compound & system & method & result \\
\hline
reactant-side complex in the gas-phase protolytic ligand exchange ReCl$_{5}$ + HN(CH$_{3}$)$_{2}$ → Re(N(CH$_{3}$)$_{2}$)Cl$_{4}$ + HCl & triplet & ωB97X-V & H-Cl distance (bond that the reaction forms) 2.50 Å; H-Cl Mayer bond order (bond that the reaction forms) 0.00 \\
the transition state of the gas-phase protolysis Ta(CH3O)2Cl3 + CH3OH → Ta(CH3O)3Cl2 + HCl & singlet path & ωB97X-D3(BJ) & H-Cl distance (forming bond) 1.37 Å; H-Cl Mayer bond order (forming bond) 0.76 \\
reactant-side complex in the gas-phase protolytic ligand exchange ReCl$_{5}$ + (CH$_{3}$)$_{3}$CNH$_{2}$ → Re((CH$_{3}$)$_{3}$CNH)Cl$_{4}$ + HCl & triplet & ωB97X-V & H-Cl distance (bond that the reaction forms) 2.63 Å; H-Cl Mayer bond order (bond that the reaction forms) 0.00 \\
transition state for the gas-phase protolysis reaction MoCl$_{5}$ + CH$_{3}$CH$_{2}$OH → Mo(CH$_{3}$CH$_{2}$O)Cl$_{4}$ + HCl & doublet path & ωB97X-D3(BJ) & H-Cl distance (forming bond) 1.46 Å; H-Cl Mayer bond order (forming bond) 0.63 \\
reactant complex (RC) of the protolysis SiCl(OH)$_{3}$(g) + H$_{2}$O(g) → Si(OH)$_{4}$(g) + HCl(g) & singlet & ωB97X-D3(BJ) & H-Cl distance (bond that the reaction forms) 4.13 Å; H-Cl Mayer bond order (bond that the reaction forms) 0.00 \\
the reactant complex of the gas-phase protolysis VCl4 + CH3CH(CH3)OH → V(CH3CH(CH3)O)Cl3 + HCl & doublet & ωB97X-D3(BJ) & H-Cl distance (bond that the reaction forms) 2.56 Å; H-Cl Mayer bond order (bond that the reaction forms) 0.03 \\